We ran DFT (r2SCAN) on an In atom (bonded to 6 O; 3.84 Å from the defect) at an O vacancy (charge +2; the missing O was bonded to 2 In and 1 Ga; nearest metals In at 2.3 Å, Ga at 2.6 Å, In at 2.8 Å, Zn at 3.0 Å and In at 3.8 Å) in amorphous indium gallium zinc oxide with an atomic ratio of In:Ga:Zn = 4:1:1 (remark: such values missed their lab check, which had only other elements; a learned potential made the glass; the sign means little, as η is near 1) and found that its ¹¹⁵In nuclear quadrupole coupling constant (C_Q) is -135 MHz and its quadrupolar asymmetry is 0.91. We ran BEEF-vdW on rev-vdW-DF2 geometries on an ordered monolayer of the sulfonic acid C10H5F17O3S (R-SO3H → RSO3* + H*, R = 1H,1H,2H,2H-perfluorodecyl, H* on a surface anion) on bare anatase TiO2(101) (2.58 molecules per nm², 1 per cell) (remark: not checked against measurements) and found that its ΔE_rxn per molecule (vs uncoated surface + gas, negative if favourable) is -2.28 eV. When SiHCl₂(ads) on TaSi₂(101̄2) (Si-term., 3.9 N(CH₃)₂/nm² preadsorbed) (cell cross-section 1.53 nm^2) is calculated with rev-vdW-DF2 (remark: this method missed its lab check on clean surfaces; the layer rearranges into a higher form than its reference, and a lower one may exist; an adsorbed state may be short-lived), the ΔE_ads relative to the clean surface (positive = weaker adsorption) is 0.73 eV. We ran RPBE//rev-vdW-DF2 on an adlayer of CN on Al-terminated NiAl(100) (1.0 nm² cell) (remark: not checked against measurements) and found that its adlayer energy of formation normalized per adsorbate, 9.0 adsorbates per nm², reference gases CH₄, NH₃ and H₂ is 2.67 eV.